compound & symmetry & case & method & remark & result & experiment \\
\hline
Mn$_4$CoGe & Cmmm, #65 & - & PBEsol & doubtful; without LO-TO splitting & ω$_{max}$(Γ) 298 1/cm & - \\
NaCl & R3m, #160 & +1.5% biaxial strain in the (11-20) plane & mBJ & - & calculated band gap E$_g$ 9.11 eV & unstrained NaCl (rocksalt, Fm-3m): band gap 8.4 eV (80 K, direct, Γ15(3/2)-Γ1 interband threshold, optical absorption) \\
LaIrAs & I4$_1$md, #109 & - & HSE06 & - & calculated band gap E$_g$ 0.00 eV & band gap 0 eV (a metal, no gap) \\
CaNiSn & P4/nmm, #129 & +2% uniaxial strain along [001] & PBEsol & - & cell volume per atom 22.1 Å^3/atom & - \\